Computed values

compound; space group; case; method; remark; result
CoSi2; Fm-3m; free-standing 0.71 nm thick (100) film, 5 atomic layers, both faces Si-terminated, with 7.1 F atoms/nm² adsorbed in an ordered layer on the top face, 300 K, current along [001]; RPBE on rescaled r²SCAN geometries; not checked against measurements; "ballistic conductance per width (Fermi level shifted by -0.2 eV) 7.70 G₀/nm; ballistic conductance per width (Fermi level shifted by -0.1 eV) 7.03 G₀/nm; ballistic conductance per width (Fermi level shifted by +0.1 eV) 7.27 G₀/nm; ballistic conductance per width (Fermi level shifted by +0.2 eV) 6.96 G₀/nm"
alpha-quartz silica; -; defect pair of C at the Si position and C at the Si position (CSi–CSi), charge +1, spin 1/2, about C1 symmetry, nucleus: C with 3 O at 1.27 to 1.28 Å, part of the defect, 3.99 Å from the atom with the most spin; r²SCAN on HSE06 geometries; in a test radical the isotropic part was over 25% off the all-electron value; "isotropic ¹³C hyperfine coupling a 0.00 MHz; axial ¹³C hyperfine coupling b (A∥ = a + 2b) 0.29 MHz"